Computed values

Formula, Symmetry, Method, Exothermicity of the reaction with ice [eV per molecule], "First-step gravimetric water uptake from ice, relative to the starting solid [%]"
tetragonal LaVO4, I41/amd, r2SCAN, 0.00, 0.00
bixbyite La2O3, -, r2SCAN, 0.71, 5.5